Calculated properties

Q: What does r2SCAN+rVV10 give for the band of the torsion of OH bonded to B (mixed with the torsion of OH bonded to Si; the higher in wavenumber of 2 such; one mode per cell) at the reacting site before the step B-O-H* + Hf(NMe2)4 → B-O-Hf(NMe2)3* + HNMe2 (earlier: BCl3 binds at O-H and loses Cl as HCl, then H2O replaces the grafted group's Cl with OH, releasing HCl (twice)) on hydroxylated (101) face of α-cristobalite SiO2 with 4.9 OH nm⁻² present as single silanols (1.6 nm² per periodic cell)?
A: The assigned motion's contribution to the vibrational band is 44 %.